When a Zn atom (bonded to 4 O; 3.96 Å from the defect) at an O vacancy (charge 0; the missing O was bonded to 2 In and 1 Zn; nearest metals Zn at 1.6 Å, In at 1.7 Å, In at 1.8 Å, In at 3.3 Å and Zn at 3.6 Å) in amorphous In-Zn-O with In:Zn = 1:2 is calculated with r2SCAN meta-GGA (remark: not checked against measurements; a learned potential made the glass; with the core hole its sign may differ), the initial-state chemical shift of the Zn 1s binding energy from its mean in the defect-free film is 0.19 eV and the defect-induced initial-state shift in the Zn 1s binding energy of the same atom is 0.02 eV.